Calculated properties

methyl-terminated amorphous SiO2 with residual OH (2.8 Si-CH3 and 1.4 OH per nm²), a model of SiOCH, reaction O-H* + MoO2Br2 → O-MoOBr2(OH)*, 1.45 nm² cell, gas at 10 Pa by transition-state theory on rev-vdW-DF2//r²SCAN+rVV10 (remark: this method missed its lab check on sticking probabilities; one patch of a glass that a learned potential made; the product can fall back, so it assumes a further step that takes 1 s; the slab may have a lower form; with estimated vibrations) → log10 of the net rate per site in s⁻¹, ignoring competing reactions (150 °C) -9.8, log10 of the net rate per site in s⁻¹, ignoring competing reactions (250 °C) -10.7, log10 of the net rate per site in s⁻¹, ignoring competing reactions (350 °C) -11.3, log10 of the net rate per site in s⁻¹, ignoring competing reactions (450 °C) -11.7
amorphous HfO2 surface with an OH density of 6.7 nm⁻², reaction O-H* + HfCpCl3 → O-Hf(C5H5)Cl2* + HCl (HfCpCl3 = trichloro(cyclopentadienyl)hafnium) at a full inhibitor layer of (dimethylamino)trimethylsilane (bound by SiMe3(NMe2) + H* → SiC3H9* + C2H7N; 2.5 per nm²), 1.19 nm² cell, gas at 10 Pa by transition-state theory on optB88-vdW//r²SCAN+rVV10 (remark: not checked against measurements; from a constrained structure, not a true saddle; one patch of a glass that a learned potential made; with estimated vibrations) → log10 of the net rate per site in s⁻¹, ignoring competing reactions (150 °C) -10.0, log10 of the net rate per site in s⁻¹, ignoring competing reactions (250 °C) -8.7, log10 of the net rate per site in s⁻¹, ignoring competing reactions (350 °C) -7.7
bare TiN(100) surface, reaction [C6H5N]H* + Mo(NMe2)4 → [C6H5N]Mo(NMe2)3* + HNMe2 (Mo(NMe2)4 = tetrakis(dimethylamido)molybdenum) at a full inhibitor layer of aniline (bound by aniline → C6H6N* + ½ H2; 4.5 per nm²), less one molecule per cell,, 1.78 nm² cell, gas at 10 Pa by transition-state theory on optB88-vdW//r²SCAN+rVV10 (remark: not checked against measurements; with estimated vibrations) → log10 of the net rate per site in s⁻¹, ignoring competing reactions (150 °C) -21.0, log10 of the net rate per site in s⁻¹, ignoring competing reactions (250 °C) -18.3, log10 of the net rate per site in s⁻¹, ignoring competing reactions (350 °C) -16.4
amorphous Al2O3 surface with an OH density of 7.2 nm⁻², reaction O-H* + MoO2Cl2 → O-MoO2Cl* + HCl at a full inhibitor layer of aniline (bound by aniline + OH* → C6H6N* + H2O; 4.5 per nm²), 1.11 nm² cell, gas at 10 Pa by transition-state theory on HSE06-D3(BJ)//r²SCAN+rVV10 (remark: not checked against measurements; an unconfirmed saddle; one patch of a glass that a learned potential made; the slab has a lower form; with estimated vibrations) → log10 of the net rate per site in s⁻¹, ignoring competing reactions (250 °C) -18.1, log10 of the net rate per site in s⁻¹, ignoring competing reactions (400 °C) -14.1, log10 of the net rate per site in s⁻¹, ignoring competing reactions (550 °C) -11.5
Si(100)-(2×1):H with one H per dimer atom, reaction MoCl5 → MoCl4* + Cl* (opening one of the surface's Si-Si bonds), 1.18 nm² cell, gas at 10 Pa by transition-state theory on rev-vdW-DF2//r²SCAN+rVV10 (remark: this method missed its lab check on sticking probabilities; a lower path may exist; the product can fall back, so it assumes a further step that takes 1 s; with estimated vibrations) → log10 of the net rate per site in s⁻¹, ignoring competing reactions (150 °C) -7.6, log10 of the net rate per site in s⁻¹, ignoring competing reactions (250 °C) -8.2, log10 of the net rate per site in s⁻¹, ignoring competing reactions (350 °C) -9.1, log10 of the net rate per site in s⁻¹, ignoring competing reactions (450 °C) -9.7
bare (111) face of platinum, reaction Ru(tmm)(CO)3 → Ru(tmm)(CO)2* + CO* (Ru(tmm)(CO)3 = tricarbonyl(trimethylenemethane)ruthenium) at a full inhibitor layer of aniline (bound by aniline → aniline*; 1.8 per nm²), 1.67 nm² cell, gas at 10 Pa by transition-state theory on rev-vdW-DF2//r²SCAN+rVV10 (remark: not checked against measurements; from a constrained structure, not a true saddle; the inhibitors move aside, over an unknown barrier; the top may be a constrained point on the way into the layer; with estimated vibrations) → log10 of the net rate per site in s⁻¹, ignoring competing reactions (150 °C) -3.4, log10 of the net rate per site in s⁻¹, ignoring competing reactions (250 °C) -3.1, log10 of the net rate per site in s⁻¹, ignoring competing reactions (350 °C) -2.8
bare (110) face of tungsten, reaction CF3C2H4SH → C3H4F3S* + H* (by C-H scission), 1.13 nm² cell, gas at 10 Pa by transition-state theory on optB88-vdW//r²SCAN+rVV10 (remark: r2SCAN+rVV10 missed its lab check on sticking probabilities; with estimated vibrations) → log10 of the net rate per site in s⁻¹, ignoring competing reactions (150 °C) 4.1, log10 of the net rate per site in s⁻¹, ignoring competing reactions (250 °C) 4.3, log10 of the net rate per site in s⁻¹, ignoring competing reactions (350 °C) 4.3, log10 of the net rate per site in s⁻¹, ignoring competing reactions (450 °C) 4.1
amorphous Si3N4 surface with 4.3 NH2 nm⁻² and 4.3 NH nm⁻², reaction C6H5S* + H2 → PhSH + H* at a full inhibitor layer of benzenethiol (bound by PhSH + NH2* → C6H5S* + NH3; 3.4 per nm²), 1.16 nm² cell, gas at 10 Pa by transition-state theory on optB88-vdW//r²SCAN+rVV10 (remark: r2SCAN+rVV10 missed its lab check on layers' densities and losses; its edge-sharing tetrahedra may be unusually reactive; one patch of a glass that a learned potential made; the loss may only thin the layer; the slab has a lower form) → log10 of the net rate per site in s⁻¹, ignoring competing reactions (150 °C) -22.6, log10 of the net rate per site in s⁻¹, ignoring competing reactions (250 °C) -17.7, log10 of the net rate per site in s⁻¹, ignoring competing reactions (350 °C) -14.4, log10 of the net rate per site in s⁻¹, ignoring competing reactions (450 °C) -12.0
native oxide of Co metal (wurtzite CoO(0001) model, 5.7 bridging OH groups per nm²), reaction C5H7O2* + H* → Hacac at a full inhibitor layer of acetylacetone (enol) (bound by Hacac + OH* → C5H7O2* + H2O; 2.8 per nm²), 1.40 nm² cell by transition-state theory on optB88-vdW//r²SCAN+rVV10 (remark: r2SCAN+rVV10 missed its lab check on layers' densities and losses; this method nearly closes the oxide's gap) → log10 of the net rate per site in s⁻¹, ignoring competing reactions (150 °C) -8.6, log10 of the net rate per site in s⁻¹, ignoring competing reactions (250 °C) -3.4, log10 of the net rate per site in s⁻¹, ignoring competing reactions (350 °C) 0.0, log10 of the net rate per site in s⁻¹, ignoring competing reactions (450 °C) 2.2
hydroxylated m-ZrO2(-111) slab carrying 4.5 bridging OH per nm², reaction O-H* + MoO2Cl2 → O-MoOCl2(OH)*, 1.33 nm² cell, gas at 10 Pa by transition-state theory on HSE06-D3(BJ)//r²SCAN+rVV10 (remark: r2SCAN+rVV10 missed its lab check on sticking probabilities; includes a rearrangement of the surface; the product can fall back, so it assumes a further step that takes 1 s; with estimated vibrations) → log10 of the net rate per site in s⁻¹, ignoring competing reactions (150 °C) -1.9, log10 of the net rate per site in s⁻¹, ignoring competing reactions (250 °C) -1.0, log10 of the net rate per site in s⁻¹, ignoring competing reactions (350 °C) -1.0, log10 of the net rate per site in s⁻¹, ignoring competing reactions (450 °C) -1.0
bare Co(0001), reaction MoO2Cl2 → MoO2Cl* + Cl* at a full inhibitor layer of acetylacetone (enol) (bound by Hacac → C5H7O2* + ½ H2; 2.7 per nm²), 1.47 nm² cell, gas at 10 Pa by transition-state theory on optB88-vdW//r²SCAN+rVV10 (remark: not checked against measurements; from a constrained structure, not a true saddle; the adsorbed precursor is ionized, so this holds only at about one per cell; the product can fall back, so it assumes a further step that takes 1 s; the top may be a constrained point on the way into the layer; with estimated vibrations) → log10 of the net rate per site in s⁻¹, ignoring competing reactions (250 °C) -8.3, log10 of the net rate per site in s⁻¹, ignoring competing reactions (400 °C) -9.4, log10 of the net rate per site in s⁻¹, ignoring competing reactions (550 °C) -10.1
bare (110) face of molybdenum, reaction [C4H10N]* + MoCl5 → Cl* + [C4H10N]MoCl4 at a full inhibitor layer of butylamine (bound by BuNH2 → C4H10N* + ½ H2; 5.9 per nm²), 1.54 nm² cell, gas at 10 Pa by transition-state theory on optB88-vdW//r²SCAN+rVV10 (remark: not checked against measurements; each molecule is taken to wait as the bound ion; from a constrained structure, not a true saddle; the adsorbed precursor is ionized, so this holds only at about one per cell; the top may be a constrained point on the way into the layer; with estimated vibrations) → log10 of the net rate per site in s⁻¹, ignoring competing reactions (250 °C) -14.0, log10 of the net rate per site in s⁻¹, ignoring competing reactions (400 °C) -10.3, log10 of the net rate per site in s⁻¹, ignoring competing reactions (550 °C) -8.5
AlN(0001), with NH2 on three in four of the top Al atoms and NH3 on the rest, reaction AcOH → C2H3O2* + H* (AcOH = acetic acid), 1.00 nm² cell, gas at 10 Pa by transition-state theory on ωB97M-V//r²SCAN+rVV10 (remark: r2SCAN+rVV10 missed its lab check on sticking probabilities; the polar slab has an unscreened field; the product can fall back, so it assumes a further step that takes 1 s) → log10 of the net rate per site in s⁻¹, ignoring competing reactions (150 °C) -4.9, log10 of the net rate per site in s⁻¹, ignoring competing reactions (250 °C) -6.4, log10 of the net rate per site in s⁻¹, ignoring competing reactions (350 °C) -7.5, log10 of the net rate per site in s⁻¹, ignoring competing reactions (450 °C) -8.2
bare (111) face of copper, reaction [C2H2N3]* + HfCl4 → Cl* + [C2H2N3]HfCl3* at a full inhibitor layer of 1,2,4-triazole (bound by triazole → C2H2N3* + ½ H2; 5.4 per nm²), 1.48 nm² cell, gas at 10 Pa by transition-state theory on r²SCAN+rVV10 (remark: not checked against measurements; from a constrained structure, not a true saddle; the product can fall back, so it assumes a further step that takes 1 s; the top may be a constrained point on the way into the layer; with estimated vibrations) → log10 of the net rate per site in s⁻¹, ignoring competing reactions (150 °C) -6.5, log10 of the net rate per site in s⁻¹, ignoring competing reactions (250 °C) -5.1, log10 of the net rate per site in s⁻¹, ignoring competing reactions (350 °C) -4.3
amorphous TiO2 surface with an OH density of 4.1 nm⁻², reaction SiMe3(NMe2) → SiMe3* + NMe2* (SiMe3(NMe2) = (dimethylamino)trimethylsilane), 1.46 nm² cell, gas at 10 Pa by transition-state theory on optB88-vdW//r²SCAN+rVV10 (remark: r2SCAN+rVV10 missed its lab check on sticking probabilities; one patch of a glass that a learned potential made; the product can fall back, so it assumes a further step that takes 1 s; with estimated vibrations) → log10 of the net rate per site in s⁻¹, ignoring competing reactions (150 °C) -0.4, log10 of the net rate per site in s⁻¹, ignoring competing reactions (250 °C) -2.5, log10 of the net rate per site in s⁻¹, ignoring competing reactions (350 °C) -4.4, log10 of the net rate per site in s⁻¹, ignoring competing reactions (450 °C) -5.8
amorphous Si2N2O (1.7 NH2/nm², 3.4 OH/nm², 3.4 NH/nm²), reaction N-H* + SiCl4 → N-SiCl3* + HCl, 1.18 nm² cell, gas at 10 Pa by transition-state theory on HSE06-D3(BJ)//r²SCAN+rVV10 (remark: r2SCAN+rVV10 missed its lab check on sticking probabilities; its edge-sharing tetrahedra may be unusually reactive; one patch of a glass that a learned potential made; the adsorbed by-product has given its proton to another atom; the slab has a lower form) → log10 of the net rate per site in s⁻¹, ignoring competing reactions (150 °C) -1.1, log10 of the net rate per site in s⁻¹, ignoring competing reactions (250 °C) -1.1, log10 of the net rate per site in s⁻¹, ignoring competing reactions (350 °C) -1.0, log10 of the net rate per site in s⁻¹, ignoring competing reactions (450 °C) -1.0
a-MoO3 surface (4.1 OH nm⁻²) representing the native oxide of molybdenum, reaction [C2H5O]* + MoCl5 → Cl* + [C2H5O]MoCl4 at a full inhibitor layer of ethanol (bound by EtOH + OH* → C2H5O* + H2O; 3.4 per nm²), less one molecule per cell,, 1.46 nm² cell, gas at 10 Pa by transition-state theory on r²SCAN+rVV10 (remark: not checked against measurements; in the adsorbed product the ligand only bridges to the surface; one patch of a glass that a learned potential made; with estimated vibrations) → log10 of the net rate per site in s⁻¹, ignoring competing reactions (250 °C) 3.8, log10 of the net rate per site in s⁻¹, ignoring competing reactions (400 °C) 3.3, log10 of the net rate per site in s⁻¹, ignoring competing reactions (550 °C) 2.5
Cu2O(100) with bridging OH at an areal density of 5.6/nm², standing in for copper's native oxide, reaction HfCp(NMe2)3 → Hf(C5H5)(NMe2)2* + NMe2* (with further changes of bonds; HfCp(NMe2)3 = (cyclopentadienyl)tris(dimethylamido)hafnium), 1.43 nm² cell, gas at 10 Pa by transition-state theory on rev-vdW-DF2//r²SCAN+rVV10 (remark: this method missed its lab check on sticking probabilities; a lower path may exist; other bonds change too; the product can fall back, so it assumes a further step that takes 1 s; with estimated vibrations) → log10 of the net rate per site in s⁻¹, ignoring competing reactions (150 °C) -2.2, log10 of the net rate per site in s⁻¹, ignoring competing reactions (250 °C) -2.6, log10 of the net rate per site in s⁻¹, ignoring competing reactions (350 °C) -3.6, log10 of the net rate per site in s⁻¹, ignoring competing reactions (450 °C) -5.4